Calculated properties

monoclinic Ga2O3, tin at the gallium position, Ga(oct) site, q = +1, N_def = 1×10²⁶ m⁻³, 300 K, relaxation-time approx., no scattering by free electrons or holes
functional: r2SCAN + T-matrix and Boltzmann transport
remark: this method missed its lab check on dopants that give free carriers; the defect's scattering is probably a little low
ν at 50% cumulative κ_L: 2.2 THz
Λ_ph at 50% cumulative κ_ph: 81 nm

gaseous S(OH)(OEt)⁻, doublet, rearranged, anion of: ethoxo(hydroxo)sulfur
functional: ωB97X-D3(BJ)
shortest S–O interatomic distance: 1.571 angstrom

cleavage of the Si(CF3)–CF3 bond in gas-phase Si(CF3)2
functional: CCSD(T)//ωB97X-D3(BJ)
remark: not checked against measurements
D_0: 2.97 eV

dried amorphous SiO2, with strained, exposed Si and 1.4 free OH per nm², reaction HfCl4 → HfCl3* + Cl*, 1.45 nm² cell
functional: r2SCAN+rVV10
remark: not checked against measurements; one patch of a glass that a learned potential made; other bonds change too; the slab has a lower form
energy of the adsorbed products relative to the separated reactants: -2.37 eV

Cl_O defect in a-In-Ga-Zn-O with a cation ratio of In:Ga:Zn = 5:1:3, O site, bond lengths before defect formation: 1.79 Å to Ga, 1.88 Å to Zn, 2.10 Å to In, ε_F at CBM, vs. ½Cl2 and ½O2
functional: HSE06 (relaxed in HSE06)
remark: a learned potential made the glass; not checked against measurements; one site in one model
formation energy at charge +1: 1.99 eV

formation of Al(C2H5)2* and C2H5* from Al(C2H5)3* on the Al/Sc-terminated (111) facet of Al3Sc already carrying 10.3 Sc adatoms per nm², supercell area of 1.16 nm²
functional: rev-vdW-DF2
remark: this method missed its lab check on clean surfaces' barriers; the saddle has no imaginary mode on a rigid slab; the surface itself rearranges; the program warned about an electronic state
transition-state level on the energy profile, with the gas-phase reactant as zero: -2.27 eV
ΔΔE_TS (covered − clean, each vs. gas phase): -1.02 eV

diamond cubic Si, interstitial manganese diffusion, path: the lowest for long-range travel, charge +1
functional: HSE06
remark: the same calculation in r2SCAN missed its lab check
ΔV_m (> 0 if the migration barrier rises under compression): 5.8 Å^3
lowest slope of migration energy vs. tensile biaxial strain in the (001) plane among hop orientations: -51 meV/%
strain derivative of the migration barrier for biaxial strain in the (001) plane (tensile positive), maximum over orientations: -42 meV/%
lower limit over orientations of the slope of hopping barrier versus tensile strain, uniaxial loading along [110]: -42 meV/%
max. dE_m/dε over orientations (uniaxial stress ∥ [110], tensile ε > 0): 3 meV/%

adsorbed NF3 on 4H-SiC(0001):H with every surface Si site bearing one H, 1.02 intact molecules per nm²
functional: rev-vdW-DF2//r2SCAN+rVV10
remark: not checked against measurements
E_ads (negative for stable adsorption): -0.10 eV

P-4m2 phase of Si3Ge with bismuth substituted for 2.08% of its silicon atoms (7.5×10²⁰ dopants per cm³), ordered alloy, periodic array of neutral dopants, site beside 2 Si and 2 Ge, at the undoped r2SCAN lattice, site symmetry mm2, no spin-orbit coupling
functional: r2SCAN
remark: not checked against measurements; another form is close in energy, and other methods may prefer it; the sampled k-points may miss some valleys
Fermi energy above the conduction band edge for jellium doping of the pure host to the same electron density: 0.397 eV

Si-C bond breaking by aqueous N(CH3)4⁺ OH⁻ etchant in the SiF3-CH3 cluster model of low-k carbon-doped oxide, associative mechanism, 3 additional explicit waters, preformed etchant complex at 1 mol/L
functional: ωB97M-V/SMD//B3LYP-D4
remark: this method missed its lab check
electronic energy of the reactant complex relative to the isolated reactants: -18.6 kJ/mol
electronic energy change from the isolated reactants to the first TS (silicon–oxygen bond formation and hydrogen transfer): -17.0 kJ/mol
electronic energy of the adduct intermediate relative to the separated reactants: -121.3 kJ/mol
electronic energy of the second transition state relative to the separated reactants (Si-O forms, Si-C breaks and H transfer): 23.0 kJ/mol
ΔE_elec of the product complex vs. separated reactants: -218.9 kJ/mol

the aqueous oxidation of the Ge-Si bond of GeF3-SiH3 (a cluster model of SiGe) by peracetic acid, 3 further explicit waters, etchant at 1 mol/L, multistep oxidation
functional: ωB97M-V/C-PCM//B3LYP-D4
remark: this method missed its lab check; ωB97M-V's barriers for Ge and SiGe are far above those from measured etch rates
activation free energy at 25 °C (largest rise from the reactants or any earlier minimum): 80.1 kJ/mol
log10 of the Eyring rate constant per bond (s⁻¹) at 25 °C and 1 M etchant: -1.2

ion-pair production in the gas phase (e + Ga(NCO)3 → Ga(NCO)2⁺ + NCO⁻ + e)
functional: r2SCAN-D4//ωB97X-D3(BJ)
remark: not checked against measurements
reaction threshold energy from thermochemistry at 0 K: 8.83 eV

gaseous NiI, name: nickel monoiodide
functional: B2GP-PLYP-D3(BJ)//ωB97X-D3(BJ)
remark: not checked against measurements; the double hybrid and the other functionals disagree; includes a large, rough spin-orbit shift; a ground state's spin is unsure; an electronic state is unsure
adiabatic ionization energy (AIE): 9.28 eV

ferroelectric LiTaO3 (space group R3c, rhombohedral), ruthenium at the tantalum position
functional: DD-RSH-CAM
nearest-neighbour distance d_NN of Ru (neighbour: O), charge 0: 1.87 angstrom
Ru off-site displacement, q = 0: 0.04 angstrom
nearest-neighbour distance d_NN of Ru (neighbour: O), charge -1: 1.89 angstrom
Ru off-site displacement, q = -1: 0.08 angstrom
nearest-neighbour distance d_NN of Ru (neighbour: O), charge -2: 2.01 angstrom
Ru off-site displacement, q = -2: 0.09 angstrom

amorphous In-Zn oxide (In:Zn = 1:1), Zn atom (bonded to 4 O; 2.70 Å from the defect) at interstitial H (charge -1; as H on metal; nearest metals Zn at 1.7 Å, In at 1.8 Å, Zn at 2.7 Å, Zn at 2.8 Å and Zn at 2.8 Å)
functional: r2SCAN
remark: such values missed their lab check; a learned potential made the glass; usually not the lowest form at this charge
⁶⁷Zn quadrupole coupling C_Q (eQV_zz/h): 23.8 MHz
electric-field-gradient (EFG) asymmetry η: 0.74

amorphous InGaZnO4, O atom (bonded to 2 In and 1 Ga; to 2 In, 1 Ga and 1 Zn without the defect; 3.88 Å from the defect) at interstitial H (charge -1; as a hydroxyl; nearest metals Zn at 2.4 Å, In at 2.6 Å, In at 2.6 Å, Zn at 2.8 Å and In at 3.2 Å)
functional: r2SCAN
remark: not checked against measurements; a learned potential made the glass; it may ionize in a larger cell; metals trap two of the electrons, and in HSE06 such forms are almost never as stable as charge +1; includes a lasting rearrangement of the glass; without the cell's charged background, about 0.2 eV higher per unit of positive charge; with the core hole its sign may differ
initial-state chemical shift of the O 1s binding energy from its mean in the defect-free film: -0.40 eV
initial-state O 1s core-level shift (CLS) from the same atom's binding energy in the pristine structure: -0.11 eV